{"formula": "GeCrTe3", "sg": "#148", "case": "two-dimensional structure, 2 ML", "xc": "DFT (LDA)", "electron affinity [eV]": 4.92}
{"formula": "SnZnBr6", "sg": "#146", "case": "two-dimensional structure, 1 monolayer", "xc": "PBE+D3", "electron affinity [eV]": 5.45}